Calculated properties

- WPtRhCo (space group Pma2, orthorhombic), 2 + 2 superlattice: SevenNet-0 (machine-learned potential) G_Hill 57.00 GPa, VRH Young's modulus 159.3 GPa, ν (Hill average) 0.398, longitudinal acoustic velocity (polycrystalline average) 4.585 km s⁻¹, transverse acoustic velocity v_T in polycrystalline form 1.890 km s⁻¹, Debye temperature from elastic constants 263.8 K
- Ni3Bi (space group Pm-3m): PBEsol+DMFT maximum dynamically screened moment of a d shell in the paramagnetic state 0.101 μB, maximum equal-time d-shell moment 0.973 μB, quasiparticle mass renormalisation 1.546
- MoFe₃Co (space group Cm, monoclinic): PBEsol magnetic moment 1.57 μ_B/atom
- Sr₂InSi (space group Amm2, orthorhombic): PBEsol reflectance at 589 nm 45.94 %, RI at 589 nm 3.061, extinction coefficient at 589 nm 2.482, RI at 193 nm 1.016, extinction coefficient at 193 nm 1.753